| Crystal | Space group | Case | Theory | Remark | Net moment [μB/atom] |
|---|---|---|---|---|---|
| LaMnPO | P4/nmm | under 4 GPa pressure | PBEsol | doubtful | 0.29 |